First-principles data

Crystal & Case & Theory & Remark & Bader charge of the Cd atom in charge state +2 [e] & Bader charge of the Cd atom in charge state 0 [e] \\
\hline
tetragonal BaTiO3 & Cd atom occupying a Ba lattice site & r2SCAN & the perfect host is probably unstable at 0 K & 1.38 & 1.36 \\